polar o-phase (Pca21) HfO2 (010) film with 6 layers of metal ions and vacuum on both sides, c-axis polarization, substitution of 2 F for one O on both sides of the slab (2 per side, cell area 26 Å²) by HSE06 on r2SCAN+rVV10 geometries (remark: this method missed its lab check; the k-mesh can miss a band edge) => ionisation potential from the bulk valence band maximum averaged over the two faces 8.46 eV